According to r²SCAN+D3(BJ), Hg4Te3Se in Pm (remark: doubtful) has an average electron effective mass of 0.19 m_0.

At the r²SCAN+D4 level, Na2HOCl in P21/m shows an average electron effective mass of 0.44 m_0.

According to r²SCAN-L, Be2Si2PBi3 in C2 has an average electron effective mass of 0.36 m_0.

According to HSE06, InGa2Al3As4Bi2 in Cm (remark: doubtful: the gap is so narrow that the bands may be inverted) has an average electron effective mass of 0.05 m_0.